[optPBE-vdW] PoTe₃Cl₄ (Cm): ΔHf = -0.51 eV per atom
[DFT-PBEsol] CaMgTi₂O₆ (R3): GH = 74.58 GPa, VRH-averaged elastic modulus E = 192.8 GPa, max. Γ phonon freq. (computed cell) = 732.0 cm⁻¹, formation energy referenced to the R-3 phases of MgTiO₃ and CaTiO₃ = 6.236 meV per atom, Poisson's ratio νH in the Hill approximation = 0.293, speed of sound (longitudinal, polycrystalline) = 8.113 km s⁻¹
[DFT-PBEsol] BeZn3Te4 (P-43m), -3% biaxial strain in the (001) plane: min. optical phonon freq. at Γ (imag. as negative) = 47.72 cm⁻¹, mean electronic dielectric constant ε∞ = 8.636, static refractive index n(0) averaged over directions = 2.939, signed birefringence (nε − nω) = 0.066
[HSE06+D3] LaBrI₂ (Cmcm), ε_biax = -1.5% in the (010) plane: lattice parameter a = 4.279 Å, b-axis length = 14.28 Å, cell parameter along the c axis = 9.791 Å, crystal density = 5.247 g/cm^3, avg. NN distance rNN = 3.114 Å, d_min(I–first shell) = 3.284 Å
[DFT (LDA)] NaAuICl (R3m): hole eff. mass (directional harmonic avg.) = 1.234 m₀
[r2SCAN+SOC] RbRaF₆ (Pm-3): ΔHf = -2.09 eV per atom
[TASK] Lu₄Pd₃PtBi₄ (P-43m): theoretical band-gap energy = 0.00 eV
[DFT-PBEsol] Sc₄Zn₃AgSn₄ (Imm2): ΔHf = -0.49 eV per atom
[HISS] L12-ordered Pt₃Cu: theoretical band-gap energy = 0.00 eV
[DFT-r2SCAN] AuCoS₂ (R-3m): bulk modulus = 117 GPa
[DFT-PBEsol] NaRhSe₂ (P-3m1): cell volume per atom = 20.2 Å³ per atom
[DFT-r2SCAN] RbK₄CuO₂Te (P4/mmm), lattice parameters set to RbK₄CuO₂Se values: avg. NN distance rNN = 2.475 Å, Te-site bond length averaged over the 12 nearest neighbours = 3.631 Å
[DFT-r2SCAN] Sc₃Se₂S₂ (C2/m) (remark: without LO-TO splitting): highest Γ-point phonon frequency = 316 cm⁻¹
[BLYP] Na₂LiI₃Br₆ (C2/m): cell volume per atom = 39.6 Å³ per atom
[r2SCAN+D3(BJ)] HfZrTiSe4S2 (Cm) (remark: doubtful: the cell and its end members may not have kept one structure): formation energy referenced to the Cm phases of HfZrTiS₆ and HfZrTiSe₆ = -4.255 meV per atom
[DFT-r2SCAN] ordered Mg₀.₂Hg₀.₂Zn₀.₆Te (R3m) (remark: without LO-TO splitting): highest Γ-point phonon frequency = 280 cm⁻¹
[DFT-r2SCAN] Pb₃GeS₄ (Amm2): ΔHf = -0.54 eV per atom
[DFT-r2SCAN] Ir₆Zn₃ZrAl₂ (Immm), under biaxial strain of +1.5% in the (100) plane, other dimensions fixed: theoretical band-gap energy = 0.00 eV
[DFT-HSE06] VCo3Al2 (P4/mmm), +2.4% uniaxial strain along [001]: net magnetization = 0.43 μ_B/atom
[rMS-RPBEl] NbCoSi (P4/nmm): cell volume per atom = 13.4 Å³ per atom
[PBEsol+DMFT] titanium diselenide (TiSe₂) (P6₃mc), ε_biax = -1.6% in the (0001) plane: largest long-lived d-shell local moment in the paramagnetic state = 0.083 μ_B, instantaneous d-shell moment (maximum over sites) = 1.481 μ_B, quasiparticle mass renormalisation = 1.107
[DFT-PBEsol] RbLi₂F₃ (Immm): cell volume per atom = 12.2 Å³ per atom
[DFT-r2SCAN] RbCo₂P₂ (I4/mmm), lattice parameters set to CsCo₂P₂ values (remark: without LO-TO splitting): highest Γ-point phonon frequency = 382 cm⁻¹
[r2SCAN+rVV10] MgWS₄ (C2/c): min. optical phonon freq. at Γ (imag. as negative) = -33.26 cm⁻¹
[DFT-r2SCAN] ordered InAs₀.₂₅Sb₀.₇₅ (Pmm2): lattice parameter a = 4.558 Å, b-axis length = 9.137 Å, cell parameter along the c axis = 6.432 Å, crystal density = 5.575 g/cm^3, avg. NN distance rNN = 2.748 Å, d_min(Sb–first shell) = 2.817 Å
[DFT-r2SCAN] zirconium monogermanide (ZrGe) (P6₃/mmc): ΔHf = -0.84 eV per atom
[PET-OMAD-S (machine-learned potential)] BaCaCdAg (Amm2): ΔHf = -0.23 eV per atom
[PBEsol+D3(BJ)] zinc-blende GaN (F-43m), +2.4% biaxial strain in the (110) plane, other dimensions held: E(ε) − E(0) = 18.31 meV per atom, half-trace of the in-plane stress tensor (compression negative) = 10.38 GPa
[DFT-PBEsol] AcInSe2 (R-3m): bulk modulus = 37 GPa
[OFR2] Ca₂Rh₆GaSnGe₂ (P-6m2) (remark: doubtful: it includes the strain energy of another functional's geometry): ΔHf = -0.62 eV per atom
[AM05] ZrPdAgSn (F-43m): cell volume per atom = 18.2 Å³ per atom
[DFT-r2SCAN] CrFe₄ (I4/mmm) (remark: doubtful): ΔHf = 0.09 eV per atom